DFT results

Calculations on La2Pt2GaGe5 (Amm2) with DFT-LDA (remark: doubtful: it includes the strain energy of another functional's geometry) yield an energy of mixing from LaPtGa3 and LaPtGe3 in the I4mm structure of -10.42 meV/atom.
Calculations on LaPtGa2Ge (Fmm2) with DFT-LDA (remark: doubtful: it includes the strain energy of another functional's geometry) yield an energy of mixing from LaPtGa3 and LaPtGe3 in the I4mm structure of -49.15 meV/atom.